When a neutral missing zirconium atom (VZr) (site 2 of 2) in Zr₄InSiC₂ in P6̄m2 (32-atom simulation cell) is calculated with optPBE-vdW, the DOS near EF (about ±0.4 eV) is 0.444 states/eV per atom.
When a (100) slab of Y₂IrNi in P2₁/m (thickness t = 15.6 Å) is calculated with optPBE-vdW, the DOS near EF (about ±0.2 eV) is 0.608 states/eV per atom.
When Cs2TeI4 in I4/mmm is calculated with HSE06, the formation enthalpy is -1.13 eV/atom.
When platinum on the cobalt site (PtCo) in Zr₂Co₃Al in P6₃/mmc (5.56% Pt substitution) is calculated with TM (remark: doubtful: the average over energy may be far from the value at the Fermi level itself, and can even change the other way), the DOS near EF (about ±0.4 eV) is 0.924 states/eV per atom.
We ran PBEsol on Ba₂UMnS₅O in I4mm and found that its formation enthalpy is -1.74 eV/atom.
When a (101̄0) slab of MgPd₃Cu₂ in P3̄m1 (thickness t = 3.7 Å) is calculated with r²SCAN+SOC (remark: doubtful: the k-mesh, or the interpolation on it, may be too coarse), the WF is 4.69 eV.
When SrCrMn2F8 in Cmmm is calculated with HSE06 (remark: not the ground state), the largest atomic spin magnetic moment is 4.463 μ_B.
We ran r2SCAN on Sr₄ZnIn₃ in P4/mmm and found that its volume is 32.5 A^3/atom.
When a (100) slab of BaPdO₃ in C2/m (thickness t = 9.7 Å) is calculated with r²SCAN+rVV10, the E_surf is 0.68 J m⁻².
When a neutral Cl vacancy (site 1 of 3) in CsAlCl4 in Pnma (24-atom cell, from the pure elements) is calculated with LDA (remark: doubtful: it includes the strain energy of another functional's geometry), the formation enthalpy is 4.16 eV.
We ran vdW-DF2 on Sc₃Cu₃Se₄S₂ in Cm and found that its formation enthalpy is -1.23 eV/atom.
When P substituting for C in UB2C in R-3m (1 in 6) is calculated with HSE03, the DOS near EF (about ±0.4 eV) is 0.290 states/eV per atom, the spin polarization around the Fermi energy is 16.82 %, the total spin magnetic moment of the cell is 10.93 μ_B and the largest atomic spin magnetic moment is 1.637 μ_B.
We ran rVV10 on a sheet of PbMnBr4 in P2/m (1 layer) and found that its cleavage energy is 0.24 J m⁻².
When ordered ScP₀.₅As₀.₅ in P4/mmm is calculated with PBEsol, the DOS near EF (about ±0.4 eV) is 0.146 states/eV per atom.
When a neutral Sn interstitial in CuSnSb in P3m1 (27-atom cell, from the pure elements) is calculated with PBEsol (remark: doubtful), the formation enthalpy is -0.24 eV.
We ran r2SCAN on SrZnIn₃ in Fmm2 and found that its cell parameter a is 6.541 Å, its b is 6.543 Å, its unit-cell parameter c is 12.12 Å, its ρ is 6.371 g/cc, its average nearest-neighbor distance is 2.868 Å and its mean In NN distance is 2.733 Å.